{"compound": "Cu6InSn", "space_group": "P-6m2", "method": "PBEsol", "reflectivity at 589 nm [%]": 62.54, "RI at 589 nm": 2.316, "k at 589 nm": 3.706, "RI at 193 nm": 1.149, "k at 193 nm": 1.973}
{"compound": "Y2CoNi4Si3", "space_group": "P-4m2", "method": "PBEsol", "reflectivity at 589 nm [%]": 54.68, "RI at 589 nm": 2.366, "k at 589 nm": 3.091, "RI at 193 nm": 1.909, "k at 193 nm": 1.917}
{"compound": "tetragonal TiNi₄Al₅", "space_group": "P4/mmm, tetragonal", "system": "+2% biaxial strain in the (001) plane", "method": "PBEsol", "reflectivity at 589 nm [%]": 49.45, "RI at 589 nm": 2.436, "k at 589 nm": 2.733, "RI at 193 nm": 1.595, "k at 193 nm": 2.334}
{"compound": "hexagonal Hf₆CrSn₂", "space_group": "P6̄2m, hexagonal", "method": "PBEsol", "reflectivity at 589 nm [%]": 51.42, "RI at 589 nm": 3.371, "RI at 193 nm": 1.814, "k at 193 nm": 2.209}